a Ge dangling bond (backed by two Ge and one O) with added F near the interface of GeO2 on Ge(001), 0.8 Å into the Ge from interface 1
functional: HISS
remark: one site in one model; shallow levels aren't counted; a lower structure may be missing
stable charge state throughout the Ge band gap: 0.00 e